Simulation summary

| Formula | Case | Method | Remark | Result |
|---|---|---|---|---|
| amorphous oxide with a metal composition of In:Ga:Zn = 3:2:1 | In atom (bonded to 6 O; 2.53 Å from the defect) at interstitial H (charge -1; as a hydroxyl; nearest metals Ga at 2.4 Å, In at 2.5 Å, In at 2.8 Å, In at 3.0 Å and In at 3.6 Å) | DFT-r2SCAN | such values missed their lab check, which had only other elements; a learned potential made the glass; it may ionize in a larger cell; metals trap two of the electrons, and in HSE06 such forms are almost never as stable as charge +1 | ¹¹⁵In NQCC (C_Q) 121 MHz; asymmetry parameter of the nuclear quadrupole interaction 0.44 |
| amorphous In-Zn oxide (In:Zn = 2:1) | In atom (bonded to 6 O at 2.12 to 2.42 Å), defect-free, quenched sample 8 | DFT-r2SCAN | such values missed their lab check, which had only other elements; a learned potential made the glass | ¹¹⁵In NQCC (C_Q) 110 MHz; asymmetry parameter of the nuclear quadrupole interaction 0.86 |
| amorphous oxide of In and Zn in the atomic ratio 5:1 | In atom (bonded to 6 O; 2.62 Å from the defect) at an O vacancy holding two H (charge +2; as one H on metal and a hydroxyl; the missing O was bonded to 3 In; nearest metals In at 2.0 Å, In at 2.1 Å, In at 2.3 Å, Zn at 3.4 Å and In at 3.6 Å) | LAK on r2SCAN geometries | such values missed their lab check, which had only other elements; a learned potential made the glass | ¹¹⁵In NQCC (C_Q) -255 MHz |
| amorphous oxide of In and Zn in the atomic ratio 1:1 | In atom (bonded to 6 O; 3.99 Å from the defect) at an O vacancy (charge 0; the missing O was bonded to 1 In and 2 Zn; nearest metals Zn at 1.4 Å, Zn at 1.7 Å, In at 1.9 Å, Zn at 3.4 Å and Zn at 3.5 Å) | LAK on r2SCAN geometries | such values missed their lab check, which had only other elements; a learned potential made the glass; the sign means little, as η is near 1 | ¹¹⁵In NQCC (C_Q) 159 MHz |
| amorphous In-Ga oxide (In:Ga = 3:1) | In atom (neighbours O at 2.07, 2.09, 2.11 and 2.12 Å; nearest metal In at 3.11 Å; 2.48 Å from the defect) at an O vacancy (charge +2; the missing O was bonded to 3 In; nearest metals In at 2.5 Å, In at 2.6 Å, In at 2.9 Å, Ga at 3.1 Å and In at 3.2 Å) | DFT-r2SCAN | such values missed their lab check, which had only other elements; a learned potential made the glass; includes a lasting rearrangement of the glass | ¹¹⁵In NQCC (C_Q) -241 MHz; asymmetry parameter of the nuclear quadrupole interaction 0.72 |
| amorphous oxide with a metal composition of In:Ga:Zn = 4:2:3 | In atom (bonded to 5 O; 4.00 Å from the defect) at an O vacancy (charge +2; the missing O was bonded to 2 In, 1 Ga and 1 Zn; nearest metals In at 2.1 Å, Zn at 2.3 Å, Ga at 2.5 Å, In at 2.7 Å and In at 3.4 Å) | LAK on r2SCAN geometries | such values missed their lab check, which had only other elements; a learned potential made the glass; the sign means little, as η is near 1 | ¹¹⁵In NQCC (C_Q) -150 MHz |
| amorphous oxide with a metal composition of In:Ga:Zn = 3:1:1 | In atom (bonded to 5 O at 2.12 to 2.22 Å), quenched structure 5, no defects | HSE06 on r2SCAN geometries | such values missed their lab check, which had only other elements; a learned potential made the glass | ¹¹⁵In NQCC (C_Q) -209 MHz |
| amorphous oxide of In and Ga in the atomic ratio 1:1 | In atom (bonded to 6 O; to 5 O without the defect; 2.86 Å from the defect) at interstitial H (charge -1; as a hydroxyl; nearest metals Ga at 2.3 Å, Ga at 2.5 Å, In at 2.6 Å, Ga at 2.6 Å and In at 2.9 Å) | LAK on r2SCAN geometries | such values missed their lab check, which had only other elements; a learned potential made the glass; metals trap two of the electrons, and in HSE06 such forms are almost never as stable as charge +1; includes a lasting rearrangement of the glass; the sign means little, as η is near 1 | ¹¹⁵In NQCC (C_Q) 176 MHz |